Computed values

| compound | case | theory | remark | result |
|---|---|---|---|---|
| a-SiO2 slab with 4.1 surface OH per nm² | reaction O-H* + SiH3Me → O-SiH2Me* + H2 (SiH3Me = methylsilane), 1.45 nm² cell, gas at 10 Pa | transition-state theory on r2SCAN+rVV10 | this method missed its lab check on sticking probabilities; one patch of a glass that a learned potential made; the slab has a lower form | Arrhenius activation energy of the reaction from the adsorbed state (250 °C) 1.33 eV; log10 of the prefactor of the reaction from the adsorbed state in s⁻¹ (250 °C) 10.8; log10 of the rate constant of the reaction from the adsorbed state in s⁻¹ (250 °C) -2.0; log10 of the reverse rate constant in s⁻¹ (250 °C) -11.5; log10 of the reaction probability per collision (250 °C) -13.4 |
| amorphous Si3N4 surface with 4.3 NH2 nm⁻² and 4.3 NH nm⁻² | reaction N-H* + IMe → N* and (IMe·H)* (IMe = 1,3-dimethylimidazol-2-ylidene), 1.16 nm² cell, gas at 10 Pa | transition-state theory on rev-vdW-DF2//r2SCAN+rVV10 | this method missed its lab check on sticking probabilities; its edge-sharing tetrahedra may be unusually reactive; one patch of a glass that a learned potential made; the slab has a lower form | Arrhenius activation energy of the reaction from the adsorbed state (250 °C) 0.33 eV; log10 of the rate constant of the reaction from the adsorbed state in s⁻¹ (250 °C) 8.1; log10 of the reverse rate constant in s⁻¹ (250 °C) 12.9; log10 of the forward rate per site in s⁻¹, ignoring the reverse reaction (250 °C) 3.5 |
| bare W(110) | reaction Mo(PhEt)2 → C16H19Mo* + H* (by C-H scission; Mo(PhEt)2 = bis(ethylbenzene)molybdenum) at a full inhibitor layer of ethanol (bound by EtOH → C2H5O* + ½ H2; 6.7 per nm²), less one molecule per cell,, 1.48 nm² cell, gas at 10 Pa | transition-state theory on r2SCAN+rVV10 | not checked against measurements; an unconfirmed saddle; the inhibitors move aside, over an unknown barrier; the reference layer relaxed to a lower form; with estimated vibrations | Arrhenius activation energy of the reaction from the adsorbed state (250 °C) 1.03 eV; log10 of the prefactor of the reaction from the adsorbed state in s⁻¹ (250 °C) 11.6; log10 of the rate constant of the reaction from the adsorbed state in s⁻¹ (250 °C) 1.7; log10 of the reverse rate constant in s⁻¹ (250 °C) 1.1; log10 of the reaction probability per collision (250 °C) -12.9 |